| Formula | Symmetry | Case | Method | Remark | Result |
|---|---|---|---|---|---|
| Hf2 Ir1 Mn3 | R-3m | biaxially strained by -1% in the (11-20) plane | HSEsol | not the ground state | electronic DOS in a window of about ±0.2 eV centered on the Fermi energy 0.340 states/eV per atom; electron spin polarization in an energy window around EF 13.12 %; largest on-site spin moment 3.643 μ_B; strain-induced change in total energy 3.262 meV per atom; mean biaxial stress (tension positive) -3.285 GPa |
| Pd2 Pt1 Ta1 | P4/mmm | at the lattice parameters of VPd2Pt | DFT-LDA | - | electronic DOS in a window of about ±0.2 eV centered on the Fermi energy 1.298 states/eV per atom; average vF 2.553 10⁵ m/s |
| As1 Ni1 Sc2 | Amm2 | biaxially strained by -2% in the (001) plane | HSE | - | electronic DOS in a window of about ±0.2 eV centered on the Fermi energy 0.364 states/eV per atom; average vF 4.215 10⁵ m/s; strain-induced change in total energy 9.773 meV per atom; mean biaxial stress (tension positive) -4.627 GPa |
| O2 Ru2 S4 Sr1 | C2 | biaxially strained by +1% in the (001) plane | r2SCAN+SOC | - | electronic DOS in a window of about ±0.2 eV centered on the Fermi energy 0.462 states/eV per atom; strain-induced change in total energy 1.991 meV per atom; mean biaxial stress (tension positive) 1.681 GPa |
| Au1 Cu1 Hf1 In1 | F-43m | at the lattice parameters of HfPdCuIn | r2SCAN+rVV10 | - | electronic DOS in a window of about ±0.2 eV centered on the Fermi energy 0.298 states/eV per atom; average vF 7.790 10⁵ m/s |
| Ge2 Nb1 Sc2 Zr1 | P-4m2 | - | MVS | - | electronic DOS in a window of about ±0.2 eV centered on the Fermi energy 0.699 states/eV per atom |
| Co1 In1 Pt1 Sc1 | F-43m | - | WC | - | electronic DOS in a window of about ±0.2 eV centered on the Fermi energy 0.325 states/eV per atom; average vF 5.646 10⁵ m/s; electron spin polarization in an energy window around EF 49.59 %; largest on-site spin moment 1.143 μ_B |
| Nb1 Ni2 | Cmcm | - | GGA-PBEsol | - | electronic DOS in a window of about ±0.2 eV centered on the Fermi energy 0.700 states/eV per atom; G_Hill 64.84 GPa; VRH-averaged elastic modulus E 176.9 GPa; free-carrier plasma energy averaged over all directions 4.045 eV; orientationally averaged ρλ figure of merit 12.16 10⁻¹⁶ Ω m²; Hill-averaged Poisson ratio 0.364 |
| Mo2 Rh1 V1 | P4/mmm | - | OFR2 | - | electronic DOS in a window of about ±0.2 eV centered on the Fermi energy 1.055 states/eV per atom; average vF 3.001 10⁵ m/s |
| Hf6NiGe2 | P-62m | +1% uniaxial strain along [0001] | MS-PBEl | - | electronic DOS in a window of about ±0.2 eV centered on the Fermi energy 0.910 states/eV per atom; strain-induced change in total energy 0.808 meV per atom; σ (uniaxial, tension positive) 1.086 GPa |
| Sc1 Zn3 | P6_3/mmc | - | r²SCAN | - | electronic DOS in a window of about ±0.2 eV centered on the Fermi energy 0.436 states/eV per atom |
| Hf1 Nb1 Te6 Zr1 | P3m1 | biaxially strained by -0.8% in the (0001) plane | rVV10 | - | electronic DOS in a window of about ±0.2 eV centered on the Fermi energy 0.498 states/eV per atom; strain-induced change in total energy 1.000 meV per atom; mean biaxial stress (tension positive) -0.608 GPa |
| Au1 Ir1 Ti4 | P4/mmm | - | optB88-vdW | doubtful: the average over energy may be far from the value at the Fermi level itself, and can even change the other way | electronic DOS in a window of about ±0.2 eV centered on the Fermi energy 0.519 states/eV per atom |
| Al3 Ca1 Ir2 | P4/mmm | - | HSE | - | electronic DOS in a window of about ±0.2 eV centered on the Fermi energy 0.180 states/eV per atom; G_Hill 91.74 GPa; VRH-averaged elastic modulus E 222.3 GPa; elastic stiffness constant C11 296.7 GPa; elastic stiffness constant C12 55.67 GPa; elastic stiffness constant C13 69.33 GPa |
| HgSnZn2Te4 | C2/m | - | r2SCAN+SOC | - | electronic DOS in a window of about ±0.2 eV centered on the Fermi energy 0.210 states/eV per atom |
| Y6Al2O | Fm-3m | - | r²SCAN | - | electronic DOS in a window of about ±0.2 eV centered on the Fermi energy 0.862 states/eV per atom |